When the band of the bend of CH bonded to two C (the 9th highest in wavenumber of 9 such; one mode per cell) at the reacting site after the step Si-H* + SiPh(OMe)3 → Si-SiPh(OMe)2* + MeOH on H-passivated Si(100)-2×1 surface made up of H–Si–Si–H dimers (1.2 nm² cell) is calculated with r2SCAN+rVV10 (remark: not checked against measurements; the product may have lower forms), the IR intensity per cell from the dynamic dipole normal to the surface is 24 km/mol. When the band of the O-H stretch of OH bonded to two Zn (one mode per cell) at the reacting site after the step O-H* + O-SiH2(NEt2)* → (O)2SiH2* + HNEt2 (earlier: SiH2(NEt2)2 binds at O-H and loses NEt2 as HNEt2) on amorphous InGaZnO4 surface model (OH coverage = 6.9 nm⁻²) (1.2 nm² cell) is calculated with r2SCAN+rVV10 (remark: not checked against measurements; one small patch, and a learned potential made the glass; the product may have lower forms), the IR intensity per cell from the dynamic dipole normal to the surface is 26 km/mol. When the band of the Si-O stretch of OH bonded to Si (2 modes per cell) at the reacting site before the step Mg-O-H* + Hf(NMe2)4 → Mg-O-Hf(NMe2)3* + HNMe2 (earlier: MgCp2 binds at O-H and loses Cp as CpH, then H2O replaces the grafted group's Cp with OH, releasing CpH) on α-cristobalite SiO2(101) with 4.9 single silanols per nm² (1.6 nm² cell) is calculated with r2SCAN+rVV10 (remark: not checked against measurements; other bonds also changed, which the equation doesn't show), the IR intensity per cell from the dynamic dipole normal to the surface is 170 km/mol. We ran PBEsol on the band of the umbrella of CH3 bonded to C (6 modes per cell) at the reacting site after the step N-H* + Mo(NtBu)2(NMe2)2 → N-Mo(NtBu)2(NMe2)* + HNMe2 on β-phase Si3N4 (0001) surface with areal densities of 6.0 NH2/nm² and 6.0 NH/nm² (1.5 nm² cell) (remark: not checked against measurements; the product may have lower forms; rough, from few k-points) and found that its IIR per cell (in-plane, x + y) is 56 km/mol. When the band of the C-O stretch of O bonded to C and Ru (the higher in wavenumber of 2 such; one mode per cell) at the reacting site after the step W(CO)6 → W(CO)5* + CO* on clean (0001) surface of ruthenium (1.0 nm² cell) is calculated with rev-vdW-DF2 (remark: not checked against measurements; the product may have lower forms), the IR intensity per cell from the dynamic dipole normal to the surface is 1.3 km/mol. We ran PBEsol on the band of the scissor of CH2 bonded to C and Ir (2 modes per cell) at the reacting site after the step ZnEt* → Zn* + Et* (earlier: ZnEt2 dissociates at its bond to Et) on bare Ir(111) (1.0 nm² cell) (remark: not checked against measurements; the product may have lower forms) and found that its IR intensity per cell from the dynamic dipole normal to the surface is 0.6 km/mol. We ran rev-vdW-DF2 on the band of the antisymmetric C-H stretch of CH2 bonded to two C (mixed with the antisymmetric C-H stretch of CH2 bonded to C and Si; one mode per cell) at the reacting site after the step O-H* + Si(nPr)Cl3 → O-Si(nPr)Cl2* + HCl on HfO2(-111) (monoclinic, hydroxylated, terminal OH 2.3/nm², bridging OH 2.3/nm²) (1.3 nm² cell) (remark: not checked against measurements; the product may have lower forms) and found that its IR intensity per cell from the dynamic dipole normal to the surface is 0.4 km/mol. When the band of the antisymmetric Mo-N stretch of N bonded to two C and two Mo (mixed with the skeletal bend at N bonded to two C and two Mo; one mode per cell) at the reacting site before the step NMe2* → MeN=CH2* + H* (earlier: NMe2 is adsorbed alone) on clean (110) surface of molybdenum (1.1 nm² cell) is calculated with rev-vdW-DF2 (remark: not checked against measurements), the IR intensity per cell from the dynamic dipole normal to the surface is 0.0 km/mol.